Calculated properties

formula, symmetry, system, method, result
Mn5Si3-type Y5Si3, -, -, r²SCAN, Wulff shape elongation 1; degree of flatness of the equilibrium particle shape 1.25; largest {hkl} Wulff area fraction 26 %; weighted surface energy γ̄ (Wulff shape) 1.312 J m-2; energy of formation of a 5 nm nanocrystal -0.534 eV atom⁻¹; sphericity Ψ of the equilibrium particle shape 0.97
orthorhombic Cu5Si2, "Cmcm, #63", -, r²SCAN, calculated band gap 0.0 eV
rhombohedral HgGa2Se2, "R-3m, #166", (0001) surface, "HSE06, as a correction to r2SCAN+rVV10", "ionization energy (HSE06) 5.63 eV; EA (HSE06, most stable surface) 3.93 eV"
tetragonal PdV2O6, "P4_2/mnm, #136", -, r2SCAN+U+rVV10, modulus of rigidity (G) 110 GPa; elastic modulus 289 GPa
cubic ordered InAs0.75P0.25, "P-43m, #215", -, "derived from HSE06, and from the study of doping limits (r2SCAN+rVV10, against HSE06's band edges)", energy difference between the n-type and p-type doping limits 2.32 eV
lime (CaO), -, -, "r2SCAN+U (on a learned potential's structures, which DFT didn't relax again where its forces were small, with any size correction from that potential's own relaxations)", hydrogen interstitial migration energy along the most favorable pathway 0.662 eV
monoclinic Ag2Zn2Al, "C2/c, #15", (20-1) surface, r²SCAN, r2SCAN-calculated energy of nondissociative adsorption of CO2 -0.47 eV
hexagonal Ti2AlO, "P6_3/mmc, #194", (10-11) surface, r²SCAN, workfunction 3.8 eV
trigonal RbBa2Bi3O9, "P-3m1, #164", -, r²SCAN, calculated band gap 0.0 eV
cubic Ti4Fe2O, "Fd-3m, #227", -, HSE06, formation energy from the elements -0.9 eV atom⁻¹
orthorhombic Ba2PtCu, "Amm2, #38", -, r2SCAN+rVV10, bulk modulus 33 GPa
rhombohedral tristrontium aluminate, "R-3, #148", -, r2SCAN+rVV10, modulus of rigidity (G) 53 GPa; elastic modulus 135 GPa